DFT results

Calculations on an In atom (neighbours O at 2.05, 2.10, 2.13, 2.18 and 2.28 Å; nearest metal Zn at 3.01 Å; 4.69 Å from the defect) at an O vacancy (charge +1; the missing O was bonded to 3 In and 1 Zn; nearest metals Zn at 1.8 Å, In at 2.2 Å, In at 2.4 Å, In at 2.5 Å and Zn at 3.0 Å) in amorphous InGaZnO4 with DFT (r2SCAN) (remark: a learned potential made the glass; this form is never the stable one in HSE06) yield an integrated s spin density within the atom's PAW sphere of 0.002 electrons, a p-electron spin moment of the atom within its PAW sphere of 0.001 electrons and a d-projected spin population within the atomic PAW sphere of 0.001 electrons.